c-boron nitride, Li_i defect, charge +1; r2SCAN + T-matrix (remark: not checked against measurements; the defect's scattering is probably a little low; a charged defect's resonance can depend on the cell's size); lowest resonant phonon-scattering frequency (sharp or broad, from the scattering phase shifts): 23 THz
zincite (zinc(II) oxide), Mo_Zn defect, net spin 0 μB at charge +4 and 1 μB at charge +3; HSE06 (remark: an unsure charge correction); transition level above valence band (+4/+3): 0.43 eV; transition level below conduction band (+4/+3): 2.12 eV
fully NH-covered TiN(111), with NH on the N sites that continue the bulk lattice, W atom (in F5W; bonded to 5 F, and to N of the surface) of the adsorbed product of the step N-H* + WF6 → N-WF5* + HF, coverage 1.08 per nm²; r2SCAN on r2SCAN+rVV10 geometries (remark: an idealized termination; the product may have lower forms); Bader charge of W (ground state): 3.16 e; Bader charge of W (with the core hole, counting its charge): 2.78 e; adsorbate's gain of Bader electrons with the core hole (which overstates the charge transfer): 1.25
bond cleavage in CH3CH2OH* to yield CH3CHOH* and H* on Mo(110) with an acetylacetonate adlayer of 2.3 ligands nm⁻², 1.75 nm² cell, acac: acetylacetonate; rev-vdW-DF2 (remark: not checked against measurements; the layer has a lower arrangement that the search missed); reaction energy (each species adsorbed separately): -0.02 eV
baddeleyite (zirconium dioxide), nearest-neighbor Nb_Zr–Sc_Zr pair, charge +1, spin 1/2, about C1 symmetry, nucleus: O with 3 Zr at 2.06 to 2.23 Å, 2.61 Å from the atom with the most spin; HSE06 (remark: a lower, rearranged state exists); isotropic ¹⁷O hyperfine coupling a: -16.4 MHz; axial ¹⁷O hyperfine coupling b (A∥ = a + 2b): -13.8 MHz; quadrupole coupling eQVzz/h of ¹⁷O: -1.81 MHz; field-gradient asymmetry η: 0.69; net spin on the atom (in its Voronoi cell): 0.080 electrons; net s spin on the atom (in its PAW sphere): 0.003 electrons
a-Al2O3 with OH coverage of 7.2 nm⁻², N atom (bonded to 2 C and Zr, and to Al of the surface) of intact adsorbed ZrCp(NMe2)3, coverage 0.45 per nm²; r2SCAN ΔSCF on r2SCAN+rVV10 geometries (remark: its lab check passed, but had no case like this; one small patch, and a learned potential made the glass; the surface is metastable, as it has a lower form; at best metastable, as a reacted form is lower; a bond of the surface opens); core-level N 1s binding energy (from the vacuum level of the adsorbate-free surface, calibrated to one measured line): 403.57 eV
cubic scandia, nearest-neighbor Mg_Sc–N_O pair, charge 0, C1 symmetry, local vibrational mode: the only one; RPBE at r2SCAN's lattice (remark: its lab check passed, but had no case like this); harmonic wavenumber: 754 cm-1
amorphous indium gallium zinc oxide with an atomic ratio of In:Ga:Zn = 5:1:3, O atom (bonded to 2 In and 2 Zn; 3.36 Å from the defect) at an O vacancy (charge 0; the missing O was bonded to 3 In and 1 Zn; nearest metals Zn at 1.7 Å, In at 2.0 Å, In at 2.2 Å, In at 2.8 Å and Zn at 3.0 Å); LAK on r2SCAN geometries (remark: such values missed their lab check; a learned potential made the glass; it may ionize in a larger cell; the sign means little, as η is near 1); quadrupole coupling C_Q of ¹⁷O: 1.70 MHz